Simulation summary

| Formula | Case | Functional | Remark | Result |
|---|---|---|---|---|
| (101) surface of α-cristobalite SiO₂ with 4.9 single Si-OH groups per nm² | MoO2Cl2 adsorbed on a full inhibitor layer of (dimethylamino)trimethylsilane (bound by SiMe3(NMe2) + H* → SiC3H9* + C2H7N; 2.5 per nm²), less one molecule per cell,, 1.63 nm² surface unit cell | r2SCAN+rVV10 | - | minimum O(molecule)–H(surface) distance 1.93 Å; minimum Mo(molecule)–O(surface) distance 2.33 Å; Δz of the precursor's Mo from the undisturbed layer's top heavy atom, positive above it -0.7 Å; net molecular charge in the adsorbed state (Bader partitioning) -0.06 e |
| amorphous phosphosilicate with a 1:8 phosphorus-to-silicon atom ratio (represented by Si₃₂P₄O₇₄) | one N2 molecule | transition-state theory on rev-vdW-DF2 on r2SCAN+rVV10 geometries | not checked against measurements; the glass is a bond-switching model; uncertain by an order of magnitude or more; a real film may be far more permeable | lg P at 25 °C (permeability P in mol/(m·s·Pa), dilute permeant, median over 5 cells) -32.7; lg P at 200 °C (permeability P in mol/(m·s·Pa), dilute permeant, median over 5 cells) -26.3; lg P at 400 °C (permeability P in mol/(m·s·Pa), dilute permeant, median over 5 cells) -22.9; lg P at 900 °C (permeability P in mol/(m·s·Pa), dilute permeant, median over 5 cells) -19.4 |
| amorphous Al₂O₃ with 7.2 OH per 100 Å² of surface | reaction CHO2* + H2 → HCOOH + H* at a full inhibitor layer of HCOOH (bound by HCOOH + OH* → CHO2* + H2O; 4.5 per nm²), 1.11 nm² surface unit cell | optB88-vdW//r2SCAN+rVV10 | r2SCAN+rVV10 missed its lab check on layers' densities and losses; one patch of a glass that a learned potential made; the slab has a lower form | reaction barrier from the adsorbed state 1.54 eV; transition-state energy relative to the separated reactants 1.43 eV; ΔE, separated reactants → adsorbed products 1.21 eV; reaction energy from the separated reactants to the separated products 2.25 eV; desorption energy E_des of the gas-phase product 1.05 eV |
| bare TiN(100) surface | reaction MoCl5 → MoCl4* + Cl* at a full inhibitor layer of butanal (bound by butanal → C4H7O* + ½ H2; 5.6 per nm²), less one molecule per cell,, 1.78 nm² surface unit cell | rev-vdW-DF2//r2SCAN+rVV10 | not checked against measurements; from a constrained structure, not a true saddle; its electronic state is in doubt; the adsorbed precursor is ionized, so this holds only at about one per cell | reaction barrier from the adsorbed state 0.66 eV |